Computed values

formula  symmetry  theory  result  observed
NiCl$_{2}$·2H$_{2}$O  C2/m, no. 12  r²SCAN+U+rVV10  ΔH$_{f}$ -1.1 eV per atom  formation enthalpy -220.4 kcal/mol for NiCl2(H2O)2 (298.15 K)
Cs$_{4}$U$_{3}$PuS$_{8}$  R-3m, no. 166  r²SCAN+rVV10  Cs 5p orbital occupancy per atom 5.9; E$_{F}$-referenced center of mass of the occupied Cs 5p partial DOS -10.28 eV; U 6d orbital occupancy per atom 2.1; U 5f orbital occupancy per atom 3.1; E$_{F}$-referenced center of mass of the occupied U 5f partial DOS -0.61 eV; Pu 6d orbital occupancy per atom 1.9  -
CrNbO4  Pbcn  r²SCAN+U  ΔE to next VB (same spin) 0.00 eV  -
Ba$_{2}$MnPd$_{3}$As$_{4}$  P-4m2, no. 115  r2SCAN  zz component of the Ba electric-field-gradient tensor in its principal axis system -1.48 ×10²¹ V/m²; barium electric field gradient (EFG) asymmetry parameter 0.02; size of the Ba NMR quadrupolar coupling C$_{Q}$ 8.44 MHz; maximum barium nuclear quadrupole resonance (NQR) frequency 4.22 MHz; zz component of the Mn electric-field-gradient tensor in its principal axis system 1.94 ×10²¹ V/m²; manganese electric field gradient (EFG) asymmetry parameter 0.00  -
Ca$_{12}$Al$_{14}$O$_{33}$  I-4, no. 82  r²SCAN + spin-orbit coupling  valence-band spin splitting 0.00 meV; magnitude of the conduction-band spin splitting 0.00 meV  -
Ni$_{2}$F$_{5}$  C2/m, no. 12  r²SCAN+U  plasma frequency 1.34 eV; v$_{F}$,rms 2.22 ×10⁵ m/s; λ × ρ$_{0}$ 64.6 ×10⁻¹⁶ Ω m²; lowest free-carrier plasma energy 1.08 eV; largest principal plasma frequency 1.46 eV; resistivity scaling figure of merit ρλ for the best axis 49.5 ×10⁻¹⁶ Ω m²  -
UPtGa$_{5}$  P4/mmm, no. 123  r2SCAN  ρλ along the worst axis 43.6 ×10⁻¹⁶ Ω m²  -
IrGa$_{2}$  Pnma, no. 62  r2SCAN  interband contribution to ε$_{2}$ at 0.5 eV 6.2; interband contribution to ε$_{2}$ at 0.75 eV 5.9; interband contribution to ε$_{2}$ at 1 eV 8.2; interband contribution to ε$_{2}$ at 1.25 eV 9.3; interband contribution to ε$_{2}$ at 1.5 eV 8.8; interband contribution to ε$_{2}$ at 2 eV 14  -